Formula; System; Theory; Remark; Result
a-In–Ga–Zn–O with cation ratio In:Ga:Zn = 3:2:1; Ga atom (bonded to 4 O at 1.79 to 1.90 Å), defect-free, quenched sample 7; LAK on r²SCAN geometries; "such values missed their lab check; a learned potential made the glass"; quadrupole interaction constant C_Q of the ⁷¹Ga nucleus -26.0 MHz
low-density a-InGaZnO₄ (ρ = 4.75 g/cm³); "Ga atom (bonded to 4 O; 3.26 Å from the defect) at an O vacancy with one H 4.3 Å away (charge +1; as H on metal; the missing O was bonded to 2 In and 1 Ga; the metals nearest to the vacant site are Ga at 1.9 Å, In at 2.4 Å, In at 2.9 Å, Zn at 3.3 Å and Zn at 4.0 Å)"; HSE06 on r²SCAN geometries; "such values missed their lab check; a learned potential made the glass"; quadrupole interaction constant C_Q of the ⁷¹Ga nucleus -20.5 MHz
a-In–Ga–Zn–O with cation ratio In:Ga:Zn = 4:1:1; "Ga atom (neighbours O at 1.82, 1.83, 1.84 and 1.98 Å; nearest metal Ga at 3.11 Å; 2.52 Å from the defect) at interstitial H (charge +1; as a hydroxyl; nearest metals Zn at 2.4 Å, Ga at 2.5 Å, In at 2.6 Å, In at 2.8 Å and In at 2.9 Å)"; r2SCAN; "such values missed their lab check; a learned potential made the glass"; "quadrupole interaction constant C_Q of the ⁷¹Ga nucleus 27.5 MHz; ηQ 0.34"
amorphous Ga-Zn oxide (Ga:Zn = 1:1); "Ga atom (bonded to 4 O; 3.77 Å from the defect) at an O vacancy holding one H (charge +1; as H on metal; the missing O was bonded to 2 Ga and 1 Zn; nearest metals Ga at 1.8 Å, Ga at 1.9 Å, Zn at 2.6 Å, Zn at 2.9 Å and Ga at 3.3 Å)"; r2SCAN; "such values missed their lab check; a learned potential made the glass; the sign means little, as η is near 1"; "quadrupole interaction constant C_Q of the ⁷¹Ga nucleus -15.7 MHz; ηQ 0.90"
a-In–Ga–Zn–O with cation ratio In:Ga:Zn = 2:3:1; "Ga atom (bonded to 4 O; to 5 O without the defect; 2.40 Å from the defect) at an O vacancy (charge 0; the missing O was bonded to 1 In and 2 Ga; nearest metals In at 1.3 Å, Ga at 1.8 Å, Ga at 2.4 Å, In at 3.3 Å and Zn at 3.5 Å)"; LAK on r²SCAN geometries; "such values missed their lab check; a learned potential made the glass"; quadrupole interaction constant C_Q of the ⁷¹Ga nucleus 25.1 MHz
amorphous In-Ga-Zn oxide (In:Ga:Zn = 1:3:6); "Ga atom (bonded to 4 O; 3.92 Å from the defect) at interstitial H (charge +1; as a hydroxyl; nearest metals Zn at 2.3 Å, Zn at 2.4 Å, Zn at 2.5 Å, Zn at 2.6 Å and In at 2.8 Å)"; LAK on r²SCAN geometries; "such values missed their lab check; a learned potential made the glass; includes a lasting rearrangement of the glass; the sign means little, as η is near 1"; quadrupole interaction constant C_Q of the ⁷¹Ga nucleus 14.8 MHz
amorphous In-Ga oxide (In:Ga = 1:5); "Ga atom (bonded to 4 O; 3.50 Å from the defect) at interstitial H (charge -1; as H on metal; nearest metals Ga at 1.5 Å, Ga at 2.7 Å, Ga at 2.9 Å, In at 3.2 Å and Ga at 3.3 Å)"; HSE06 on r²SCAN geometries; "such values missed their lab check; a learned potential made the glass; usually not the lowest form at this charge; includes a lasting rearrangement of the glass"; quadrupole interaction constant C_Q of the ⁷¹Ga nucleus 22.8 MHz
a-InGaO (In:Ga = 3:1); "Ga atom (with a share of the trapped electrons; neighbours O at 1.85, 1.90 and 1.92 Å; nearest metal Ga at 3.06 Å; 1.7 Å from the defect) at an O vacancy (charge 0; the missing O was bonded to 2 In and 2 Ga; nearest metals Ga at 1.7 Å, In at 2.3 Å, Ga at 2.4 Å, In at 2.5 Å and Ga at 3.5 Å)"; LAK on r²SCAN geometries; "such values missed their lab check; a learned potential made the glass; the structure isn't a minimum in HSE06; it may ionize in a larger cell"; "quadrupole interaction constant C_Q of the ⁷¹Ga nucleus 11.5 MHz; ηQ 0.17"